Within SOGGA, a neutral Ga vacancy (site 2 of 3) in La₂Ir₃AgGa₄ (space group No. 115) (30-atom cell, from the pure elements) (remark: doubtful: it includes the strain energy of another functional's geometry) is found to have a formation energy E_f of 2.57 eV.

A neutral Ti vacancy in TiMoPd₆ (space group No. 25) (32-atom cell, from the pure elements) was studied in PET-OMat-S (machine-learned potential), where its formation energy E_f equals 3.46 eV.

Within r²SCAN+D3(BJ), a neutral Te interstitial in RhTe6Cl3 (space group R-3c) (40-atom cell, from the pure elements) is found to have a formation energy E_f of 1.12 eV.

A neutral Pt self-interstitial in PtAu₂ (space group No. 139) (27-atom cell, Au-rich) was studied in r²SCAN+SOC (remark: doubtful: it includes the strain energy of another functional's geometry), where its formation energy E_f equals 5.65 eV.

A neutral Ta vacancy (site 3 of 7) in Ta₁₃W₃ (space group No. 38) (32-atom cell, Ta-rich) was studied in HSE (remark: doubtful: it includes the strain energy of another functional's geometry), where its formation energy E_f equals 3.81 eV.

Within HSE, a neutral Ni vacancy (next to 3 Ga, 4 Ni, 3 Sc and 1 Ti) in ScTiNi₄Ga₂ (space group No. 187) (32-atom cell, from the pure elements) (remark: doubtful: it includes the strain energy of another functional's geometry) is found to have a formation energy E_f of 1.30 eV.

Within PET-OMAD-S (machine-learned potential), a neutral interstitial C atom in Ca₂Pd₃AuSi₄ (space group No. 115) (30-atom cell, from the pure elements) is found to have a formation energy E_f of 1.94 eV.

A neutral Hf vacancy in Ca3YHf2As6 (space group C2/m) (36-atom cell, from the pure elements) was studied in GGA-PBEsol, where its formation energy E_f equals 6.21 eV.

Within PET-MAD-S 1.6 (machine-learned potential), neutral W on the Ta site in TaW₅ (space group No. 12) (36-atom cell, Ta-rich) is found to have a formation energy E_f of 0.31 eV.

Within PET-OMat-S (machine-learned potential), a neutral As vacancy (site 2 of 3) in La₄As₃Se (space group No. 13) (32-atom cell, from the pure elements) is found to have a formation energy E_f of 3.77 eV.

A neutral Pt vacancy (site 3 of 3) in Ti2RuPt5 (space group Pbam) (32-atom cell, from the pure elements) was studied in HSE (remark: doubtful: it includes the strain energy of another functional's geometry), where its formation energy E_f equals 2.74 eV.

A neutral Al vacancy (10-fold site) in Y₃Co₂Al₉ (space group No. 71) (28-atom cell, from the pure elements) was studied in TM (remark: doubtful: it includes the strain energy of another functional's geometry), where its formation energy E_f equals 2.11 eV.